r2SCAN+rVV10 run on C10H14O2 [Cc, no. 9] finished: effective electron mass in the c direction = 4.6 m_0
r2SCAN+rVV10 run on PtS2Cl6 [P-1, no. 2] finished: electron effective mass along an axis tilted 13 degrees from [1−10] = 0.40 m_0, electron effective mass along an axis tilted 18 degrees from [101] = 1.1 m_0, electron effective mass along an axis tilted 16 degrees from [110] = 10 m_0
r2SCAN+rVV10 run on glycine silver nitrate (C2H5AgN2O5) [P21/c, no. 14] finished: electron effective mass at 4° from the normal to the bc plane = 1.8 m_0, electron effective mass me* along the b direction = 2.0 m_0, electron effective mass along a direction 4° from [001] = 4.6 m_0
r2SCAN+rVV10 run on Ca2AsP [P3m1, no. 156] finished: in-plane electron effective mass m*ab = 2.0 m_0, effective electron mass in the c direction = 0.066 m_0